First-principles data

PET-MAD-S 1.6 (machine-learned potential) run on PbCuSeF (space group P4/nmm) finished: atomic volume = 18 Å3/atom
r2SCAN+rVV10 run on TaZr2Te6 (space group C2/m) finished: near-Fermi-level density of states (DOS, window half-width ≈ 0.2 eV) = 0.429 states/eV per atom
GFN1-xTB (tight binding) run on MoNb2TaS8 (space group Pmm2), +0.5% axial strain in the [100] direction (remark: doubtful: the cells may differ in a second way, such as a distortion that only some of them made, so their differences needn't come from the stated change) finished: near-Fermi-level density of states (DOS, window half-width ≈ 0.4 eV) = 0.740 states/eV per atom, σ (uniaxial, tension positive) = 1.283 GPa
HSE03 run on ZnPt2Ge2 (space group P-3m1) finished: calculated energy gap = 0.0 eV
rev-vdW-DF2 run on HfTiTa2Si8 (space group P2) finished: ΔHf = -0.5 eV atom⁻¹
DFT (LDA) run on Sn2Te3 (space group R-3m), biaxial ε∥ = -1.5%, (0001) plane finished: calculated energy gap = 0.0 eV
DFT-HSE06 run on ordered ZrCuGe0.5Si0.5Sb (space group P-4m2) finished: incompressibility = 108 GPa
r2SCAN+D3(BJ) run on C2H8N2 (space group P21/c), external pressure of 2 GPa finished: CBM effective mass = 0.58 m₀